Simulation summary

C24H12B2N4S4 (P-1), 1.5 GPa
functional: HSE06+D3(BJ)
lowest zone-centre optic mode frequency (negative when imaginary): 41.73 cm-1

CaAuAs (P-6m2)
functional: LDA
lowest zone-centre optic mode frequency (negative when imaginary): -34.60 cm-1

GeSi8C (R3m)
functional: PET-OMat-S (machine-learned potential)
lowest zone-centre optic mode frequency (negative when imaginary): 72.90 cm-1

carbon dioxide (P4_2/mnm), 4 GPa
functional: LDA
lowest zone-centre optic mode frequency (negative when imaginary): 158.9 cm-1

Ag2InBiI6 (R3)
functional: r2SCAN
lowest zone-centre optic mode frequency (negative when imaginary): 17.83 cm-1
average ε_∞: 5.844
n_∞ (orientational average): 2.417

Ti2MoCo6Al3 (P4/mmm)
functional: MACE-MPA-0 (machine-learned potential)
lowest zone-centre optic mode frequency (negative when imaginary): 68.13 cm-1

Ti2Cr2C3 (R-3m)
functional: PET-OMat-S (machine-learned potential)
lowest zone-centre optic mode frequency (negative when imaginary): 47.28 cm-1

rutile magnesium difluoride (P4_2/mnm), -2% isotropic strain within the (001) plane
functional: CHGNet 0.3.0 (machine-learned potential)
lowest zone-centre optic mode frequency (negative when imaginary): 69.97 cm-1

Fe2CoPd9 (P4/mmm)
functional: PET-OMat-S (machine-learned potential)
lowest zone-centre optic mode frequency (negative when imaginary): 75.67 cm-1

ScPt6Cd (P4/mmm)
functional: HSE06
lowest zone-centre optic mode frequency (negative when imaginary): 80.65 cm-1

O3-lithium cobalt dioxide
functional: PBEsol
lowest zone-centre optic mode frequency (negative when imaginary): 247.2 cm-1

TiCoCuIr (F-43m)
functional: PET-OMat-S (machine-learned potential)
lowest zone-centre optic mode frequency (negative when imaginary): 105.0 cm-1

U2OsC2 (I4/mmm), +3.6% biaxial strain in (001), no Poisson relaxation
functional: PET-OMat-S (machine-learned potential)
lowest zone-centre optic mode frequency (negative when imaginary): 90.66 cm-1

AlSe, sheet, +2% biaxial strain in its plane
functional: rev-vdW-DF2
lowest zone-centre optic mode frequency (negative when imaginary): 60.70 cm-1

LiBGeO4 (I-4), +1% biaxial strain in (110), no Poisson relaxation
functional: PBEsol
lowest zone-centre optic mode frequency (negative when imaginary): 226.4 cm-1
average ε_∞: 3.038
n_∞ (orientational average): 1.743
measured: unstrained LiBGeO4 (I-4): refractive index = 1.6914 (at 589 nm, greatest principal value)

ScHOSe (Cmc2_1)
functional: MACE-MPA-0+D3(BJ) (machine-learned potential)
lowest zone-centre optic mode frequency (negative when imaginary): 57.99 cm-1

MgPd2Ag (Fm-3m)
functional: HSE06
lowest zone-centre optic mode frequency (negative when imaginary): 125.4 cm-1

AgInSb (R3m)
functional: PET-OMAD-S (machine-learned potential)
lowest zone-centre optic mode frequency (negative when imaginary): 47.40 cm-1

Fe3Co3Ni4 (P3m1)
functional: MACE-MPA-0 (machine-learned potential)
lowest zone-centre optic mode frequency (negative when imaginary): 36.69 cm-1

Cs3OsO4 (I4/mmm)
functional: PET-OMat-S (machine-learned potential)
lowest zone-centre optic mode frequency (negative when imaginary): 36.90 cm-1

BaAu2BiSb (P2_1/m)
functional: PET-OMat-S (machine-learned potential)
lowest zone-centre optic mode frequency (negative when imaginary): 25.12 cm-1

Ru6Al5Si (Cmmm)
functional: r2SCAN
lowest zone-centre optic mode frequency (negative when imaginary): 125.6 cm-1

ordered Al0.5Ga0.5 (R-3m), -1.5% isotropic strain within the (0001) plane
functional: MACE-MPA-0 (machine-learned potential)
lowest zone-centre optic mode frequency (negative when imaginary): 75.74 cm-1

Mg6TiO8 (Fm-3m), +2% strain along the [001] axis, no transverse cell relaxation
functional: r2SCAN
lowest zone-centre optic mode frequency (negative when imaginary): 181.4 cm-1